Simulation summary

cubic CoPt (#221) / PBEsol / theoretical density: 16.10 g/cm^3 / average nearest-neighbor distance: 2.572 angstrom / a-axis length: 2.970 angstrom / shortest interatomic distance involving Pt: 2.572 angstrom; vs lab value: CoPt (phase not stated): density 15.74 g/cm³ (annealed, partially ordered)
trigonal NbAlN2 (#164), (0001) biaxial strain, ε = -1.2% / MACE-MPA-0 (machine-learned potential) / cell volume per atom: 9.7 A^3/atom
orthorhombic Mg2ZnHgSTe3 (#25), (001) biaxial strain, ε = -0.5% / r2SCAN / direction-averaged hole mass mh (harmonic mean): 0.527 m_0 / strain energy Es: 0.226 meV atom⁻¹ / average in-plane stress (tensile positive): -0.242 GPa
monoclinic Li2TaNbO6 (#5) / LDA / calculated bandgap: 3.70 eV
trigonal VSn2S3Se3 (#156), -1.2% uniaxial strain parallel to [1-100] / PBE+D3(BJ) / net spin moment: 0.12 μB per atom
A15 Mo3Ge (#223), with the lattice vectors of Mo3Pt / PBEsol / calculated bandgap: 0.00 eV; vs lab value: unstrained Mo3Ge (A15, Pm-3n): band gap 0 eV (a metal, no gap)
indium phosphide (InP) / PBEsol+D3(BJ) / calculated smallest direct gap: 0.715 eV; vs lab value: band gap 1.35 eV (cubic (-43m))
Ga2AlPAs2 (P3m1), +1% biaxial strain in the (0001) plane / GW (G0W0 from PBE) / calculated smallest direct gap: 1.304 eV
rhombohedral AgNaBr2 (#166) / rSCAN (remark: doubtful: it includes the strain energy of another functional's geometry) / heat of formation: -1.19 eV per atom
rhombohedral tin(II) telluride (SnTe) (#166) / LDA (remark: doubtful: it includes the strain energy of another functional's geometry) / heat of formation: -0.21 eV per atom; vs lab value: SnTe (Fm-3m): formation enthalpy -60.7 kJ/mol (298 K)
cubic Ti3Sn (#221) / PET-OMat-S (machine-learned potential) / cell volume per atom: 18.0 A^3/atom
rhombohedral Fe4Pd (#166) / PBEsol (remark: doubtful: it includes the strain energy of another functional's geometry) / heat of formation: 0.09 eV per atom